Simulation summary

Crystal, Space group, System, Theory, Remark, Result
In2Si2O7, C2/m, "+1.6% uniaxial strain along [001], other dimensions held", DFT (PBEsol), -, "energy relative to the unstrained cell 1.905 meV/atom; uniaxial stress, positive in tension 3.613 GPa"
HfCdCu₂Se₄, I4̄2m, under uniaxial strain of +1% in the [001] direction, MACE-MPA-0 (machine-learned potential), -, "energy relative to the unstrained cell 0.246 meV/atom; uniaxial stress, positive in tension 0.318 GPa"
Sn₃S, Pmm2, +1% equibiaxial strain in (001), vdW-DF-cx, -, "energy relative to the unstrained cell 1.908 meV/atom; mean in-plane stress, positive in tension 0.909 GPa"
Al₈C₂S₇O, Cm, -0.75% equibiaxial strain in (010), MACE-MPA-0 (machine-learned potential), -, "energy relative to the unstrained cell 0.712 meV/atom; mean in-plane stress, positive in tension -0.808 GPa"
beta-TeO₂, Pbca, -4.5% equibiaxial strain in (001), rev-vdW-DF2, doubtful: two programs disagree under rev-vdW-DF2, energy relative to the unstrained cell 16.91 meV/atom
Mg2SiGeO6, P1, +0.75% uniaxial strain along [001], rigid-ion Morse (force field), doubtful: it relaxed to a cell whose proportions differ from the given one's by over 8%, "energy relative to the unstrained cell 0.252 meV/atom; uniaxial stress, positive in tension 1.058 GPa"
Cu₄Pd₈Sc₃Y, Immm, "+1.5% [001] uniaxial strain, lateral dimensions fixed", PET-OMat-S (machine-learned potential), -, "energy relative to the unstrained cell 2.068 meV/atom; uniaxial stress, positive in tension 2.758 GPa"
Sn₅CdTe₆, C2/m, +2% equibiaxial strain in (001), DFT (PBEsol), -, "energy relative to the unstrained cell 4.344 meV/atom; mean in-plane stress, positive in tension 1.147 GPa"
Ni₃CoFe₄, P4mm, +2% equibiaxial strain in (100), MACE-MPA-0 (machine-learned potential), -, "energy relative to the unstrained cell 10.48 meV/atom; mean in-plane stress, positive in tension 7.152 GPa"
antifluorite Mg2Ge, Fm-3m, "+2% biaxial strain in the (111) plane, other dimensions held", SCAN, -, "energy relative to the unstrained cell 6.686 meV/atom; mean in-plane stress, positive in tension 2.574 GPa"
Ba6Sr5CaMg4, C2/m, +2% biaxial strain in the (010) plane, r2SCAN meta-GGA, doubtful, energy relative to the unstrained cell 2.679 meV/atom
Ru₃VNbSi₂, R3m, +1% equibiaxial strain in (0001), r2SCAN meta-GGA, -, "energy relative to the unstrained cell 3.792 meV/atom; mean in-plane stress, positive in tension 4.218 GPa"